We ran DFT (PBE) on ilmenite-type cobalt titanium trioxide (0001) (9.3 Å thick) (remark: doubtful) and found that its film thickness measured between the outermost atomic centers is 7.592 Å. When ω-titanium (11-20) (4.5 Å thick) is calculated with DFT (PBEsol), the film thickness measured between the outermost atomic centers is 2.357 Å. We ran DFT (PBEsol) on copper thiogallate (11-20) (P3m1, trigonal) (7.5 Å thick) and found that its film thickness measured between the outermost atomic centers is 6.437 Å. When TaNbCP (11-20) (P-6m2, hexagonal) (4.0 Å thick) is calculated with DFT (PBE), the film thickness measured between the outermost atomic centers is 3.777 Å. We ran DFT (PBE) on delta-titanium(II) hydride (111) (23.0 Å thick) and found that its film thickness measured between the outermost atomic centers is 22.17 Å and its closest atom–atom distance is 1.894 Å. We ran DFT (PBEsol) on the (010) facet of TaVH (tantalum vanadium hydride) (Cm, monoclinic) (6.4 Å thick) and found that its film thickness measured between the outermost atomic centers is 5.430 Å and its closest atom–atom distance is 1.749 Å. When the (100) surface of HInO2 (Pmn21) (4.9 Å film) is calculated with DFT (PBEsol), the film thickness measured between the outermost atomic centers is 3.530 Å and the closest atom–atom distance is 1.060 Å. We ran DFT (PBEsol) on Mg₃H₂Cl₄ (100) (I4/mmm, tetragonal) (10.9 Å thick) and found that its film thickness measured between the outermost atomic centers is 10.73 Å and its closest atom–atom distance is 1.765 Å. We ran DFT (r2SCAN) on the (100) surface of alpha-KHF2 (I4/mcm) (5.5 Å film) and found that its film thickness measured between the outermost atomic centers is 4.280 Å and its closest atom–atom distance is 1.056 Å. When BaCdAsF (100) (P4/nmm, tetragonal) (4.4 Å thick) is calculated with DFT (r2SCAN) (remark: doubtful), the film thickness measured between the outermost atomic centers is 2.312 Å. When the (111) facet of Ca₂OsH₆ (calcium osmium hydride) (Fm-3m, cubic) (12.4 Å thick) is calculated with DFT (PBEsol), the film thickness measured between the outermost atomic centers is 10.32 Å and the closest atom–atom distance is 1.715 Å. When monoclinic caustic soda (010) (8.4 Å thick) is calculated with DFT (PBEsol), the film thickness measured between the outermost atomic centers is 7.895 Å and the closest atom–atom distance is 0.980 Å. We ran DFT (PBE) on the (010) facet of TiCrH (titanium chromium hydride) (Amm2, orthorhombic) (6.4 Å thick) (remark: doubtful) and found that its film thickness measured between the outermost atomic centers is 5.637 Å and its closest atom–atom distance is 1.742 Å. We ran DFT (PBEsol) on the (010) facet of diaspore (HAlO₂) (Pnma, orthorhombic) (7.1 Å thick) and found that its film thickness measured between the outermost atomic centers is 6.206 Å and its closest atom–atom distance is 1.018 Å. When Ga₃As₂Sb (100) (I-4m2, tetragonal) (4.1 Å thick) is calculated with DFT (PBEsol) (remark: doubtful), the film thickness measured between the outermost atomic centers is 3.802 Å. We ran DFT (PBE) on nickel monohydride (110) (Fm-3m, cubic) (10.5 Å thick) and found that its film thickness measured between the outermost atomic centers is 9.089 Å and its closest atom–atom distance is 1.720 Å. When Na₃HF₂ (100) (C2/m, monoclinic) (10.0 Å thick) is calculated with DFT (PBE), the film thickness measured between the outermost atomic centers is 8.367 Å and the closest atom–atom distance is 2.246 Å. When tetragonal magnesium dihydride (100) (6.8 Å thick) is calculated with DFT (PBE), the film thickness measured between the outermost atomic centers is 6.511 Å and the closest atom–atom distance is 1.882 Å. When the (11-20) facet of α-alane (aluminum trihydride) (9.0 Å thick) is calculated with DFT (PBE), the film thickness measured between the outermost atomic centers is 9.091 Å and the closest atom–atom distance is 1.591 Å. When cubic rubidium tetrahydridoborate (001) (F-43m, cubic) (10.4 Å thick) is calculated with DFT (PBE), the film thickness measured between the outermost atomic centers is 8.460 Å and the closest atom–atom distance is 1.231 Å. We ran DFT (PBEsol) on the (001) facet of low cristobalite (silicon(IV) oxide) (5.3 Å thick) (remark: doubtful) and found that its film thickness measured between the outermost atomic centers is 4.122 Å. When zinc-blende TlBi (110) (14.5 Å thick) is calculated with DFT (r2SCAN), the film thickness measured between the outermost atomic centers is 12.78 Å and the closest atom–atom distance is 2.965 Å. We ran DFT (PBEsol) on ScZn₂Te₃H (11-20) (P-6m2, hexagonal) (5.8 Å thick) and found that its film thickness measured between the outermost atomic centers is 6.465 Å and its closest atom–atom distance is 1.917 Å. When sodium hydride (110) (Fm-3m, cubic) (8.5 Å thick) is calculated with DFT (r2SCAN), the film thickness measured between the outermost atomic centers is 6.628 Å and the closest atom–atom distance is 2.291 Å.